- SiO2 on Si(001) (model 3), Si dangling bond (backed by three Si, a centre of the Pb family) with added S near the interface, 0.9 Å into the Si from interface 1: r2SCAN meta-GGA (remark: one site in one model; a lower structure may be missing; the passivant also bonds to other atoms; its rebonding leaves an atom further out short of a bond; the same calculation in HSE06 missed its lab check) thermodynamic transition level ε(+1/0) relative to the Si valence band maximum 0.03 eV
- Si on Al's site near the interface of Al2O3 on Si(001), 1.6 Å into amorphous Al2O3 from interface 2, the lower (001) face of Si against Al2O3, site bonded to 4 O: HSE06 hybrid DFT (remark: one site in one model; one charge is only metastable; the glass itself may hold the carrier; this method missed its lab check) thermodynamic transition level ε(+1/-1) relative to the Si valence band maximum 1.55 eV, EC − Et (+1/-1, Si) -0.43 eV, thermodynamic transition level ε(+1/-1) relative to the valence band maximum of amorphous Al2O3 4.85 eV, CTL (+1/-1) depth below the a-Al2O3 CBM 0.59 eV
- P on Si's site with added H near the interface of HfO2 on Si(001), 0.4 Å into the Si from interface 1, the upper (001) face of Si against HfO2: TASK (remark: one site in one model; one charge is only metastable; the passivant doesn't stay bonded at the defect; includes a wider rearrangement of the stack; the same calculation in HSE06 missed its lab check) thermodynamic transition level ε(+2/0) relative to the Si valence band maximum -0.17 eV, thermodynamic transition level ε(+1/0) relative to the Si valence band maximum -1.33 eV, thermodynamic transition level ε(0/-1) relative to the Si valence band maximum 2.41 eV, thermodynamic transition level ε(-1/-2) relative to the Si valence band maximum -1.48 eV
- interstitial O near the interfaces of the Si(110)/SiO2/HfO2 stack, 0.9 Å into the amorphous SiO2 from interface 3, the second interface of SiO2 with HfO2, bonded to 1 Hf + 1 O + 1 Si at charge 0, bonded to 1 Hf + 1 Si at charge -2: TASK (remark: one site in one model; one charge is only metastable; includes a wider rearrangement of the stack; not converged with the cell's size; the same calculation in HSE06 missed its lab check) thermodynamic transition level ε(0/-2) relative to the Si valence band maximum -0.77 eV
- interstitial boron near the interface between Si4O5N2 and Si(001), 0.5 Å into the amorphous Si4O5N2 from interface 2, bonded to 1 O + 2 Si at charge +1, bonded to 1 N + 1 O + 1 Si at charge -1: HISS (remark: one site in one model; includes a wider rearrangement of the stack; its depth differs with its charge; the same calculation in HSE06 missed its lab check) thermodynamic transition level ε(+1/-1) relative to the Si valence band maximum 1.38 eV
- a Si vacancy near the interface of Si2N2O on Si(001), 9.0 Å into the Si from interface 2, at a site bonded to 4 Si: r2SCAN meta-GGA (remark: one site in one model; the defect moves or rebonds away from this site; a broken-symmetry spin state; the same calculation in HSE06 missed its lab check) thermodynamic transition level ε(0/-1) relative to the Si valence band maximum 0.42 eV